* an adlayer of Cp on Si-terminated CoSi2(111), 1.49 nm² cell: rev-vdW-DF2 (remark: not checked against measurements) mean formation energy per adsorbate (5.4 per nm², against CH4(g) and H2(g)) 6.08 eV
* SiH/δ-Ni₂Si(100), Ni-terminated surface (lattice constants c > a > b), surface cell area 1.05 nm²: optB88-vdW//rev-vdW-DF2 (remark: not checked against measurements; the surface itself rearranges; at best metastable in rev-vdW-DF2) mean formation energy per adsorbate (17.2 per nm², against SiH4(g) and H2(g)) 0.02 eV
* atomic Br adlayer on Si-terminated tetragonal MoSi₂(112), surface cell area 1.24 nm²: r²SCAN+rVV10//rev-vdW-DF2 (remark: not checked against measurements) mean formation energy per adsorbate (0.8 per nm², against Br2(g)) -2.20 eV, mean formation energy per adsorbate (3.2 per nm², against Br2(g)) -2.07 eV, mean formation energy per adsorbate (4.8 per nm², against Br2(g)) -2.00 eV
* O(ad) layer on Sc/Si-terminated ScSi(010) (cell edges c < a < b), surface cell area 1.16 nm²: rev-vdW-DF2 (remark: not checked against measurements; the surface itself rearranges; at best metastable in rev-vdW-DF2; the program warned about an electronic state; may be far too high, as forms that rebuild the surface were set aside) mean formation energy per adsorbate (16.3 per nm², against O2(g)) -4.13 eV
* adsorbed C₂H₅ on the (110) surface of molybdenum, surface cell area 1.12 nm²: RPBE//rev-vdW-DF2 (remark: a forced packing, past saturation) mean formation energy per adsorbate (9.8 per nm², against CH4(g) and H2(g)) 2.81 eV
* an adlayer of CHC on Ru(10-15), 1.35 nm² cell: RPBE//rev-vdW-DF2 (remark: at best metastable in rev-vdW-DF2) mean formation energy per adsorbate (10.3 per nm², against CH4(g) and H2(g)) 3.19 eV
* an adlayer of atomic F on Pt(111), 1.29 nm² cell: optB88-vdW//rev-vdW-DF2 mean formation energy per adsorbate (0.8 per nm², against F2(g)) -1.96 eV, mean formation energy per adsorbate (2.3 per nm², against F2(g)) -1.93 eV, mean formation energy per adsorbate (4.7 per nm², against F2(g)) -1.88 eV, mean formation energy per adsorbate (7.0 per nm², against F2(g)) -1.85 eV, mean formation energy per adsorbate (9.3 per nm², against F2(g)) -1.81 eV, mean formation energy per adsorbate (11.7 per nm², against F2(g)) -1.78 eV
* an adlayer of atomic Si on Si-terminated TaSi2(10-12), 1.53 nm² cell: r²SCAN+rVV10//rev-vdW-DF2 (remark: not checked against measurements) mean formation energy per adsorbate (0.7 per nm², against SiH4(g) and H2(g)) -0.26 eV, mean formation energy per adsorbate (3.9 per nm², against SiH4(g) and H2(g)) -0.36 eV, mean formation energy per adsorbate (5.9 per nm², against SiH4(g) and H2(g)) -0.29 eV, mean formation energy per adsorbate (7.9 per nm², against SiH4(g) and H2(g)) -0.23 eV, mean formation energy per adsorbate (13.8 per nm², against SiH4(g) and H2(g)) -0.05 eV